DFT results

1. (100) Sr2ZnNAs surface (space group P21/m), film 13.0 angstroms in thickness: DFT-PBEsol surface energy 0.6 J/m2
2. (001) pyrite-type FeTe2 surface, film 12.4 angstroms in thickness: DFT-PBEsol surface energy 1.0 J/m2
3. (001) CaLaSe2 surface (space group I41/amd), film 17.8 angstroms in thickness: hybrid DFT (HSE06) (remark: doubtful: it includes the strain energy of another functional's geometry) surface energy 0.4 J/m2
4. (100) Co3Ni8 surface (space group C2/m), film 7.5 angstroms in thickness: LDA (VWN) (remark: doubtful: it includes the strain energy of another functional's geometry) surface energy 3.1 J/m2
5. (100) In2GaAlTe4 surface (space group C2), film 17.6 angstroms in thickness: hybrid DFT (HSE06) (remark: doubtful: it includes the strain energy of another functional's geometry) surface energy 0.2 J/m2
6. (101) Rb2ZrCl4Br2 surface (space group I4/m), film 17.9 angstroms in thickness: hybrid DFT (HSE06) surface energy 0.0 J/m2
7. (010) SrAl2TiO6 surface (space group C2/c), film 11.0 angstroms in thickness: DFT-PBEsol surface energy 2.0 J/m2
8. Ru2RhAl3 (space group P4/mmm), (110) surface, 6.3 Å film: DFT (r2SCAN) surface energy 2.4 J/m2
9. (010) Ti6RuCu5 surface (space group Cmm2), film 13.1 angstroms in thickness: DFT-PBEsol surface energy 1.9 J/m2
10. (110) Ru3B surface (space group Cmcm), film 8.0 angstroms in thickness: DFT-PBEsol surface energy 3.8 J/m2
11. (10-10) NiCu2Zn3 surface (space group P-3m1), film 10.6 angstroms in thickness: BEEF-vdW (remark: doubtful: it includes the strain energy of another functional's geometry) surface energy 1.4 J/m2
12. (110) Si2CGe surface (space group Fmm2), film 4.9 angstroms in thickness: PET-OMat-S (machine-learned potential) surface energy 1.1 J/m2
13. (100) ZrV2B2 surface (space group I4/mmm), film 8.5 angstroms in thickness: mBEEF (remark: doubtful: it includes the strain energy of another functional's geometry) surface energy 3.1 J/m2
14. TlHfS2Cl (space group P21/m), (001) surface, 8.4 Å film: DFT (r2SCAN) surface energy 0.1 J/m2
15. Hf4SnGe (space group P4/mcc), (101) surface, 4.2 Å film: DFT (r2SCAN) surface energy 1.8 J/m2
16. (11-20) Ca2Zn2SiGe surface (space group P-6m2), film 4.2 angstroms in thickness: HSEsol (remark: doubtful: it includes the strain energy of another functional's geometry) surface energy 1.1 J/m2
17. (110) Fe3PtNi2 surface (space group P4/mmm), film 3.6 angstroms in thickness: SevenNet-0 (machine-learned potential) surface energy 1.6 J/m2
18. Sr2YTaO6 (space group P21/c), (010) surface, 11.7 Å film: DFT (LDA) (remark: doubtful: it includes the strain energy of another functional's geometry) surface energy 1.5 J/m2
19. (100) IrCo surface (space group Pnma), film 9.1 angstroms in thickness: DFT-PBEsol surface energy 2.9 J/m2
20. (10-10) Ca2RhZn3 surface (space group P63/mmc), film 9.2 angstroms in thickness: DFT (r2SCAN) surface energy 0.8 J/m2
21. (10-10) Zr2VCo3 surface (space group P63/mmc), film 8.7 angstroms in thickness: SevenNet-l3i5 (machine-learned potential) surface energy 1.9 J/m2
22. (11-20) AgCl surface (space group R3m), film 6.3 angstroms in thickness: PET-MAD-S 1.6 (machine-learned potential) (remark: doubtful: the cells may differ in a second way, such as a distortion that only some of them made, so their differences needn't come from the stated change) surface energy 0.1 J/m2
23. (11-20) Y2PdSe surface (space group R-3m), film 5.9 angstroms in thickness: TM (remark: doubtful: it includes the strain energy of another functional's geometry) surface energy 1.3 J/m2
24. (10-10) Sc2Ni3Si surface (space group P63/mmc), film 8.6 angstroms in thickness: DFT-PBEsol surface energy 2.1 J/m2
25. Co4NiCu2 (space group R3m), (11-20) surface, 6.1 Å film: DFT-PBEsol surface energy 2.6 J/m2
26. (101) Nb4WGe3 surface (space group I4/mcm), film 11.4 angstroms in thickness: hybrid DFT (HSE06) (remark: doubtful: it includes the strain energy of another functional's geometry) surface energy 2.1 J/m2
27. (10-10) Sc3Rh4Cu surface (space group R-3m), film 5.1 angstroms in thickness: hybrid DFT (HSE06) (remark: doubtful: it includes the strain energy of another functional's geometry) surface energy 2.0 J/m2
28. (100) Mg2HgZn2Se5 surface (space group I-4m2), film 8.3 angstroms in thickness: PBEsol+D3 (remark: doubtful: it includes the strain energy of another functional's geometry) surface energy 0.6 J/m2
29. (111) Pd6Ag2B surface (space group Fm-3m), film 9.3 angstroms in thickness: hybrid DFT (HSE06) (remark: doubtful: it includes the strain energy of another functional's geometry) surface energy 1.1 J/m2
30. (11-20) YIr2O6 surface (space group P-31m), film 10.4 angstroms in thickness: DFT (r2SCAN) (remark: not the ground state) surface energy 1.6 J/m2
31. (11-20) BaSrTe2 surface (space group R3m), film 9.4 angstroms in thickness: hybrid DFT (HSE06) surface energy 0.5 J/m2
32. (101) Ag2In surface (space group I41/amd), film 8.2 angstroms in thickness: PET-OMat-S (machine-learned potential) surface energy 0.7 J/m2